According to SevenNet-0 (machine-learned potential), monoclinic ordered ZnGa0.5Al1.5O4 (space group Cm, No. 8) ((100) plane strained biaxially by +0.8%) has an average volume per atom of 10.4 Å³ per atom. According to PET-OMAD-S (machine-learned potential), rhombohedral Au2In3Sn (space group R3m, No. 160) (uniaxial strain ε = +1.5% along [1-100]) has an average volume per atom of 23.7 Å³ per atom.